Calculated properties

Ga2SeS in P63mc, +2% uniaxial strain along [1-100] / PBEsol+D3 / orientationally averaged effective hole mass (harmonic average) 0.266 m_e / energy difference ΔE with respect to the unstrained lattice 2.451 meV/atom / σ (uniaxial, tension positive) 1.846 GPa
tetragonal lithium strontium gallium phosphide (LiSrGaP₂) in I4̄m2 / PBEsol (remark: doubtful) / orientationally averaged effective hole mass (harmonic average) 0.291 m_e
ZB indium arsenide, (110) in-plane biaxial strain of +3%, no out-of-plane cell relaxation / PBE / minimum optical phonon frequency ω$_{min}$ at the Γ point (imaginary modes negative) 182.2 cm^-1
tetragonal CuGaO$_6$Ti$_2$ in P4/mmm / MACE-MPA-0 (machine-learned potential) / minimum optical phonon frequency ω$_{min}$ at the Γ point (imaginary modes negative) -218.8 cm^-1
cubic CaLuNa$_3$Se$_4$ in P$\bar{4}$3m / PBE / effective mass of electrons 0.32 m_e
monoclinic PtSSe in Cm, same cell size and shape as SnSSe / HSE06 / computed band-gap energy 1.16 eV
Li2Sn2O5 in Ccc2, +0.5% uniaxial strain along [010] / PBEsol / unit cell dimension a 6.229 Å / lattice parameter b 16.71 Å / c 5.223 Å / calculated density 4.047 g/cm3 / mean distance to the closest neighbouring atom 1.937 Å / shortest Sn–X distance (X in the first shell) 1.910 Å
InLiO in P4/mmm, +1.6% biaxial strain in the (110) plane / LDA / minimum optical phonon frequency ω$_{min}$ at the Γ point (imaginary modes negative) 88.22 cm^-1
CrPtAs in P-62m, on the lattice of CrNiAs / PBE / density of electronic states g(E) within roughly 0.2 eV on either side of the Fermi level 0.432 states/eV per atom / spin polarisation in the vicinity of the Fermi level 55.03 % / maximum site-projected spin moment 2.720 μB
tetragonal HfN$_2$Zr in P4/mmm, [110] axis strained uniaxially by -1% / PBE / unit cell dimension a 3.216 Å / c 4.572 Å / calculated density 10.45 g/cm3 / mean distance to the closest neighbouring atom 2.261 Å / shortest N–X distance (X in the first shell) 2.261 Å / longest N–neighbour distance in the first coordination sphere 2.288 Å
tetragonal tungsten triselenide (WSe$_3$) in P4/mbm, +0.75% (001) biaxial strain / PBE+D3(BJ) / energy difference ΔE with respect to the unstrained lattice 0.173 meV/atom / mean in-plane stress (negative in compression) 0.142 GPa
MnNiPt2O6 in Pbam / PBE+U / volume 11.3 Å³/atom
trigonal BaGe$_2$MgO$_8$Sr$_2$ in P$\bar{3}$m1, -3% (0001) biaxial strain / PBE / unit cell dimension a 5.513 Å / c 7.271 Å / calculated density 5.293 g/cm3 / mean distance to the closest neighbouring atom 1.945 Å / shortest Ba–X distance (X in the first shell) 2.837 Å / longest Ba–neighbour distance in the first coordination sphere 2.837 Å
zincblende cadmium selenide in F$\bar{4}$3m / HSE06@PBE / computed band-gap energy 1.39 eV [expt.: band gap = 1.7 eV (sphalerite, 300 K, direct)]
cubic Ba$_2$O$_6$RuTa in Fm$\bar{3}$m / CHGNet 0.3.0 (machine-learned potential) / K$_0$ 142 GPa
monoclinic O$_6$Rb$_2$TaV in C2/m / PBE+U / magnetic moment per atom 0.00 μB/atom